* GeSe4Sn (P-42c, No. 112), neutral Vac_Ge, 24-atom cell, from the pure elements: HSE06 formation energy 1.29 eV
* Mg-Pt-Bi compound Mg3Pt12Bi (P4/mmm, No. 123), neutral Vac_Pt (site 1 of 5), 32-atom cell, from the pure elements: mBEEF (remark: doubtful: it includes the strain energy of another functional's geometry) formation energy 2.47 eV
* Pd-In-Ga compound Pd2InGa (P4/mmm, No. 123): PBEsol bulk modulus 143 GPa
* magnesium vanadium iodide Mg2VI6 (P-1, No. 2), S_I (next to 3 Mg), 1 in 24: HSE06+D3(BJ) substitution energy 1.59 eV